Computed values

Calculations on the (100) surface of RbMnSe2 (space group I-4m2) (3.9 Å film) with N12 (remark: doubtful: it includes the strain energy of another functional's geometry) yield a surface formation energy of 0.29 J/m².

With r2SCAN+SOC, we obtain for a neutral interstitial He atom (He_i) in tetragonal Ba2Pt4Ga3Sn intermetallic (space group P-4m2) (30-atom simulation cell, with respect to the elemental phases) (remark: doubtful: it includes the strain energy of another functional's geometry) a defect formation enthalpy ΔHf of 1.42 eV.

Calculations on the (001) surface plane of clinopyroxene NaScGe2O6 (8.0-Å-thick slab) with BEEF-vdW yield an E_vac − E_VBM of 6.04 eV.

With DFT (r2SCAN), we obtain for the neutral Ge vacancy (V_Ge) in a sheet of Ge6SnSe8 (30-site supercell) an E_vac − E_VBM of 5.50 eV.

With SevenNet-0 (machine-learned potential), we obtain for cubic Ti6Rh7Al16 intermetallic (space group Fm-3m) a formation energy per atom of -0.78 eV atom⁻¹.

Calculations on monoclinic La6As2P3S (space group C2/m) with hybrid DFT (HSE06) yield a near-Fermi-level density of states (DOS, window half-width ≈ 0.4 eV) of 0.185 states/eV per atom.

Calculations on the (100) surface plane of orthorhombic Cs3VO2S2 (space group Imm2) (13.0-Å-thick slab) with hybrid DFT (HSE06) yield a theoretical Eg (direct) of 3.314 eV.

With mTASK, we obtain for a freestanding sheet of rhombohedral YInSe3 (yttrium indium selenide) (space group R3m) (layer number N = 1) (remark: doubtful) a conduction band minimum below the vacuum level of 3.55 eV.

Calculations on monoclinic Co2Ni5Pd intermetallic (space group Pm) with RPA@PBEsol (remark: doubtful: it includes the strain energy of another functional's geometry) yield a formation energy per atom of 0.02 eV atom⁻¹.

With DFT (PBEsol), we obtain for tetragonal Rh2NiAl3 intermetallic (space group P4/mmm) a near-Fermi-level density of states (DOS, window half-width ≈ 0.2 eV) of 0.421 states/eV per atom.

With DFT (PBEsol), we obtain for the neutral C vacancy (V_C) (next to 6 Zr) in monoclinic Hf2Zr3C2N3 (space group Cm) (30-atom simulation cell, with respect to the elemental phases) a defect formation enthalpy ΔHf of 1.46 eV.

With r2SCAN+D3(BJ)-ATM, we obtain for the (001) surface of Mg4Pt2Ga3 (space group C2/m) (10.9 Å film) (remark: doubtful) a near-Fermi-level density of states (DOS, window half-width ≈ 0.2 eV) of 0.372 states/eV per atom.

Calculations on the (010) surface plane of rhombohedral CsPbAs (cesium lead arsenide) (space group R3m) (10.9-Å-thick slab) with hybrid DFT (HSE06) yield a surface formation energy of 0.29 J/m².

With DFT (PBEsol), we obtain for the (10-10) surface plane of hexagonal YPdZn intermetallic (space group P-62m) (6.2-Å-thick slab) (remark: doubtful) a near-Fermi-level density of states (DOS, window half-width ≈ 0.2 eV) of 0.639 states/eV per atom.

Calculations on a neutral interstitial F atom (F_i) in trigonal In8Se7S (space group P3m1) (48-atom simulation cell, with respect to the elemental phases) with GAM (remark: doubtful: it includes the strain energy of another functional's geometry) yield a defect formation enthalpy ΔHf of -2.48 eV.

Calculations on monoclinic Y3LuSc4In2N10 (space group C2) with hybrid DFT (HSE06) yield a crystal density of 6.444 g/cm³, a mean nearest-neighbor separation of 2.289 angstrom, an a of 5.700 angstrom, a unit-cell parameter b of 16.60 angstrom, a c of 5.729 angstrom and an angle β between the conventional lattice vectors a and c of 109.5 deg.

Calculations on the (110) surface of Mg5ZnGa4 (space group P4/mmm) (4.7 Å film) with DFT (PBEsol) yield a work function of 3.98 eV.

With DFT (r2SCAN), we obtain for a neutral Sb-on-Al antisite (Sb_Al) (next to 4 Sb) in tetragonal Al5PSb4 (space group I-4) (40-site supercell) a theoretical largest Eg near the Fermi energy of 0.902 eV and a theoretical HOMO-LUMO gap of 0.380 eV.

Calculations on a neutral Pd-on-Ag antisite (Pd_Ag) in cubic SrPdAg4 intermetallic (space group F-43m) (24-site supercell) with DFT (r2SCAN) yield an avg. 1NN radial relaxation around the defect (+ outward, − inward) of -0.016 angstrom and a max. displacement of host atoms of 0.111 angstrom.

Calculations on the neutral S vacancy (V_S) (site 3 of 5) in a sheet of Hf2TiS5Se (27-site supercell) with DFT (r2SCAN) yield a work function of 5.17 eV.

With r2SCAN+D3(BJ), we obtain for a neutral S-on-Te antisite (site 2 of 3) in Bi4S3Te3 (space group Cm) (30-atom cell, from the pure elements) a defect formation enthalpy ΔHf of -0.23 eV.

Calculations on O on the N site (O_N) (site 3 of 7) in orthorhombic Sc4In3N7 (scandium indium nitride) (space group Imm2) (substitution level 1/14) with DFT (r2SCAN) yield a theoretical largest Eg near the Fermi energy of 1.631 eV and a theoretical HOMO-LUMO gap of 0.000 eV.

With AM05, we obtain for orthorhombic LaPtPd4 intermetallic (space group Cmmm) a near-Fermi-level density of states (DOS, window half-width ≈ 0.4 eV) of 0.737 states/eV per atom.

With WC, we obtain for the neutral Al vacancy (V_Al) (4-fold site) in tetragonal Sr2AuZn4Al3 intermetallic (space group P-4m2) (40-atom simulation cell, with respect to the elemental phases) (remark: doubtful: it includes the strain energy of another functional's geometry) a defect formation enthalpy ΔHf of 1.77 eV.